Calculated properties

crystal & space group & system & theory & result \\
\hline
ZnLiKS₂ & #119 & - & r2SCAN meta-GGA & energy of formation -1.3 eV per atom \\
zircon (ZrSiO₄) & - & Li at an interstitial site (Liᵢ) & r2SCAN, against HSE06's band edges & defect's donor level, below the conduction-band bottom 1.17 eV; defect's deepest level, from the nearer band edge 1.17 eV \\